Simulation summary

Within HSE06, a Si vacancy near the interface of nitrided SiO2 on the polar faces of 4H-SiC (1.3 Å into the 4H-SiC from interface 2, the C face, (000-1), of 4H-SiC against nitrided SiO2, at a site bonded to 2 C + 2 N) (remark: one site in one model; the defect moves or rebonds away from this site; includes a wider rearrangement of the stack; not converged with the cell's size; this method missed its lab check) is found to have a position of the +2/0 charge transition level relative to the valence-band maximum of 4H-SiC of 1.59 eV, an E_CBM − ε(+2/0) in 4H-SiC of 1.55 eV, an ε(+2/0) − E_VBM, a-SiO2 of 3.87 eV and an Ec − E(+2/0), amorphous SiO2 of 3.60 eV.